DFT results

crystal & symmetry & case & expt. & method & remark & result \\
\hline
monoclinic LaSb₃Te₆ & P2₁/m, No. 11 & self-localized hole & - & r2SCAN+rVV10 & no self-trapped carrier was found & trapping energy 0.00 eV \\
hexagonal LaCuIn & P-62m, No. 189 & neutral V_La defect, in the lanthanum-rich limit & - & DFT-r2SCAN & - & formation energy E_f 2.86 eV \\
CdTe & - & Hfᵢ diffusion, 4+ charge state & - & RPA+ on HSE06's orbitals & this method missed its lab check & energy barrier for migration in three dimensions 1.85 eV \\
alpha-quartz GeO2 & P3121 & Hf on Ge's site next to a vacancy of Ge & - & DFT-HSE06 & Hf_Ge–v_Ge(-2) can rearrange into a lower defect & transition level ε(-1/-2) measured from the VBM 4.51 eV; transition level ε(-1/-2) measured down from the CBM 0.96 eV \\
rutile TiO₂ & - & vacancy-mediated La diffusion on the Ti sublattice, 5- charge state & - & DFT-HSE06 & The guest and the vacancy have formal charges of one sign, so they may repel, and be kept together only by the definition; this method missed its lab check & energy barrier for migration in three dimensions 1.98 eV \\
B19 MgCd (101) surface & - & outermost layer Mg, subsurface Cd & - & DFT-r2SCAN & - & change in distance of the outermost Mg atoms from the slab midplane on relaxation -0.12 Å \\
InAlAs2 & R3m & As on Al's site & - & r2SCAN+rVV10 with HSE06 band edges & - & ZPL (e⁻ capture at q = +1) 0.89 eV; Franck-Condon shift dFC for capture of an electron by a center of charge +1 0.19 eV; avg. phonon energy (e⁻ capture at q = +1) 28 meV; HR factor S, lower limit (e⁻ capture, charge state +1) 6.7; classical activation energy for non-radiative electron capture by a centre of charge +1 0.66 eV; peak emission energy Eem for electron capture at charge +1 (if radiative) 0.70 eV \\
tetragonal ZnCN₂ (100) surface & I-42d, No. 122 & outermost layer Zn, subsurface CN₂ & - & DFT-r2SCAN & - & change in distance of the outermost Zn atoms from the slab midplane on relaxation -1.04 Å \\
cubic TaW₃ (100) surface & Fm-3m, No. 225 & outermost layer half a plane of W, subsurface TaW & - & DFT-r2SCAN & - & electron work function 3.74 eV \\
monoclinic HfO2 & P21/c & Mg on Hf's site next to Sc on Hf's site & - & DFT-HSE06 & - & pairing energy (positive means attraction) for (Mg_Hf–Sc_Hf)⁻¹ from Mg_Hf⁰ + Sc_Hf⁻¹ 0.30 eV; pairing energy (positive means attraction) for (Mg_Hf–Sc_Hf)⁻³ from Mg_Hf⁻² + Sc_Hf⁻¹ -0.35 eV \\
tetragonal Ti₈PdZn₃ (100) surface & P4/mmm, No. 123 & outermost layer half a plane of Ti₄Zn₂, subsurface Ti₄PdZn & - & DFT-r2SCAN & - & mean in-plane tensile surface stress 3.2 N/m \\
triple perovskite Ba₃NiNb₂O₉ & - & (Nb_Ni + Ni_Nb) defect complex, charge: 0 & - & r2SCAN+U & - & formation energy of a close antisite pair 1.21 eV \\
10H-ZnS & - & Cl_S defect, 2b site (1/3, 2/3, 0.18) & ZnS (phase not stated): defect level below the conduction band 100 meV (for Cl, donor, anion site) & DFT-HSE06 & - & transition level ε(+1/0) measured from the VBM 3.34 eV; transition level ε(+1/0) measured down from the CBM 0.04 eV \\
4H-SiC & P6₃mc, No. 186 & nearest-neighbor As_Si–S_C pair & - & DFT-r2SCAN & - & energy of the lowest-lying structure found with net charge +3 and pair distance 3.61 Å, referenced to the closest pair -0.73 eV; energy of the lowest-lying structure found with net charge +3 and pair distance 3.62 Å, referenced to the closest pair -0.73 eV \\
orthorhombic Lu₃Ti₄O₁₂ & Pnma, No. 62 & - & - & r2SCAN+U & - & mean atomic volume 11.2 A^3/atom \\
orthorhombic YbAu (100) surface & Pnma, No. 62 & outermost layer Au, subsurface Yb & - & DFT-r2SCAN & - & electron work function 3.69 eV \\